Calculated properties

compound; symmetry; system; functional; remark; result
Co3Ga2Mo; P4/mmm; -; r²SCAN with spin–orbit coupling; -; "magnetic anisotropy constant 0.29 MJ/m³; magnetic anisotropy energy 0.044 meV per magnetic atom"
Na2CeSnBr8; P2/m; -; r²SCAN+rVV10; -; "electrons per atom (filled shells, Ce 4f) 1.1; band centre from the Fermi level (filled shells, Ce 4f) -0.61 eV"
K3O3SV; P21/m; substitutional Mn impurity at the vanadium site (Mn_V), Δμ at the growth limit of lowest defect ΔH_f; r²SCAN with HSE06 band edges; further charges may be stable; formation energy with Fermi level in mid gap 1.14 eV
MoS2Se4W2; P3m1; electron carriers; r²SCAN with spin–orbit coupling; The undoped crystal's own electrons and holes change the coefficient by 10 μV/K or more up to 10¹⁸ per cm³ at 600 K and up to 10¹⁹ at 900 K, and the second set's often at heavier doping and lower temperature too. Those values hang on the gap, and on giving electrons and holes the same relaxation time. r2SCAN usually makes a gap too narrow. HSE06 gives these bands a gap of 0.84 eV; "highest power factor over relaxation time (with a coefficient of at least 100 microvolt per K, 300 K) 5.5 ×10¹⁰ W/(m K² s); highest power factor over relaxation time (with a coefficient of at least 100 microvolt per K, 600 K) 11 ×10¹⁰ W/(m K² s); highest power factor over relaxation time (with a coefficient of at least 100 microvolt per K, 900 K) 19 ×10¹⁰ W/(m K² s)"
BaV2O6·H2O; P212121; geometry optimized with r2SCAN; evGW0; -; computed band gap 5.97 eV
Ag3Au2Pt2; C2/m; -; r2SCAN; -; "field gradient Vzz (Pt) 2.92 ×10²¹ V/m²; field gradient's asymmetry (Pt) 0.62; field gradient Vzz (Au) -5.91 ×10²¹ V/m²; field gradient's asymmetry (Au) 0.45; quadrupole coupling size (Au) 78.1 MHz; highest NQR line (Au) 40.4 MHz"
InPt2SbTi2; I-42d; -; HSE06 with spin–orbit coupling; -; "undoped carriers of each sign (600 K) 3e+15 per cm³; undoped carriers of each sign (900 K) 3.1e+17 per cm³"
AgAl2Fe; P4/mmm; -; r²SCAN with spin–orbit coupling; -; "orbital moments (spins along c, Fe) 0.033 μB; orbital moments (spins along a, Fe) 0.042 μB"